Computed values

| Formula | Symmetry | Case | Method | Remark | Result |
|---|---|---|---|---|---|
| substrate-free HfO₂ film 6 cation layers thick, cut parallel to the (100) plane of the antipolar Pbca crystal | - | indexing cell 10.0 × 5.2 × 5.0 Å, biaxial strain: +3%, adsorbates: none | r²SCAN+rVV10 | not checked against measurements; it may have no barrier to the lower form; only metastable; the k-mesh can miss a band edge | bulk-referenced electron affinity (average of the two surfaces) 3.40 eV |
| bond-breaking step that turns adsorbed Ti(NH)Cl₂ into adsorbed TiNCl₂ plus hydrogen adatom on N/Ti-terminated TiN(100) | - | - | harmonic transition-state theory on r²SCAN+rVV10//rev-vdW-DF2 | the same calculation in rev-vdW-DF2 missed its lab check on barriers | log10 of the forward rate coefficient in s⁻¹ at 200 °C 0.2; log10 of the forward rate coefficient in s⁻¹ at 300 °C 2.3; log10 of the forward rate coefficient in s⁻¹ at 400 °C 3.8; log₁₀(k_−1/s⁻¹), reverse step, per site with θ = 1 for each reacting adsorbate, T = 300 °C 6.9 |
| amorphous SiO₂ film surface with an areal OH density of 4.1/nm² | - | bis(tert-butylimido)bis(dimethylamido)molybdenum adsorbed on a full inhibitor layer of acetic acid (bound by AcOH + OH* → C2H3O2* + H2O; 3.4 per nm²), less one molecule per cell,, 1.45 nm² periodic slab, gas held at 10 Pa | transition-state theory on ωB97M-V//r²SCAN+rVV10 | not checked against measurements; one patch of a glass that a learned potential made; the slab has a lower form; with estimated vibrations | log10 of the equilibrium site occupancy (fraction of sites) by the intact molecule at 250 °C, neglecting reactions -6.5 |
| gaseous Co(MeCp)H | - | name: hydrido(methylcyclopentadienyl)cobalt | ωB97X-D3(BJ) | - | zero-point vibrational energy 3.203 eV |
| HF adsorbed on fluorinated monoclinic ZrO2(001), with 7.5 bridging F per nm² | - | coverage 0.93 per nm², reacted: split into F (on Zr) and H (on O), 1 F-H bond opened | ωB97M-V//r²SCAN+rVV10 | not checked against measurements | energy change on reactive adsorption of the gas-phase molecule (negative if exothermic) -1.53 eV |
| Ti(NEtMe)4 adsorbed on hydroxylated α-Al2O3(0001), with 15.3 bridging OH per nm² | - | non-dissociative adsorption, θ = 0.73 nm⁻² | r²SCAN+rVV10 | - | shortest nonbonded C···H distance between adsorbate C and surface H 2.45 Å; largest adsorption-induced change in Ti-N bond length 0.018 Å |
| S substituting for Si at the coincidence interface of tetragonal MoSi₂(110) with Ta-terminated WC-type TaN(0001) | - | substituting on the most open Si site, one solute atom per 0.71 nm², matched at 4:9 surface cells, rotated by 0.1°, TaN strained by 2.8% and 2.5% | r²SCAN | not checked against measurements; an idealized interface, with no sites tried inside the TaN | solute binding energy relative to a substitutional site in bulk MoSi₂, negative if bound -0.28 eV |
| surface reaction CH₃CHCH₂_ads → CH₂CHCH₂_ads + H_ads on single-crystal Ir(211) | - | - | optB88-vdW//rev-vdW-DF2 | the same calculation in rev-vdW-DF2 missed its lab check | transition-state energy relative to the adsorbed reactant 0.27 eV; Ea,app (from the gas-phase reactant) -1.69 eV |
| Ru(0001) with 1.0×10¹⁴ cm⁻² Cl adsorbed on the terrace | - | etch step *Ru + *Cl → RuCl(g) (the Ru is an adatom, and takes Cl from the terrace), lateral cell area of 1.01 nm² | rev-vdW-DF2//r²SCAN+rVV10 | not checked against measurements; the open-shell product is less sure | overall reaction energy to the desorbed products 5.91 eV; E_des of the product from its lowest-energy adsorbed state found 5.88 eV |
| an isolated pair of neutral Pd and Ag atoms | - | lowest electronic state found, relative to the separate atoms | scalar-relativistic CCSD(T) | not checked against measurements; less sure, as one determinant describes the pair poorly | E_int at R = 1.4 Å 40.85 eV; E_int at R = 2.2 Å -0.214 eV; E_int at R = 2.4 Å -0.822 eV |
| Mo | Im3̄m | substitutional Y (Y_Mo) | RPBE + defect scattering theory | - | residual resistivity per atomic percent in the dilute limit 2.92 μΩ cm per at.% |
| WSi2 | I4/mmm | free-standing 1.14 nm thick (110) film, 5 atomic layers | r²SCAN | - | relaxed interlayer spacing d_1,2 (layers numbered from the top) 2.253 Å; relaxed interlayer spacing d_2,3 (layers numbered from the top) 2.274 Å; relaxed interlayer spacing d_3,4 (layers numbered from the top) 2.274 Å |
| the reactant complex of the gas-phase ligand exchange ZrF4 + AlH(CH3)2 → ZrHF3 + Al(CH3)2F | - | singlet | PBE0-D3(BJ)//ωB97X-D3(BJ) | not checked against measurements | H(298 K) − ΣH(free reactants, 298 K) -81.5 kJ/mol |
| gaseous Al(iPr) | - | name: isopropylaluminium | binary-encounter-Bethe (BEB) theory on Hartree-Fock orbitals with an ωB97M-V threshold | not checked against measurements | Maxwellian-averaged ionization rate coefficient at an electron temperature of 2 eV 1.2e-15 m³/s; Maxwellian-averaged ionization rate coefficient at an electron temperature of 3 eV 5.8e-15 m³/s; Maxwellian-averaged ionization rate coefficient at an electron temperature of 5 eV 2.6e-14 m³/s; Maxwellian-averaged ionization rate coefficient at an electron temperature of 10 eV 1.1e-13 m³/s |
| an adlayer of CH3C on Si/Ti-terminated Ti5Si3(0001) | - | 1.44 nm² cell | rev-vdW-DF2 | not checked against measurements | mean reaction energy per adsorbate for forming the adlayer from CH₄(g) and H₂(g), at 4.2 nm⁻² 1.19 eV |
| gaseous InClBr2 | - | name: dibromochloroindium | ωB97M-V//ωB97X-D3(BJ) | - | Br 4p contribution to the hole orbital after ionisation without geometry relaxation 96 %; r_rms of the orbital vacated on vertical ionisation 1.8 Å |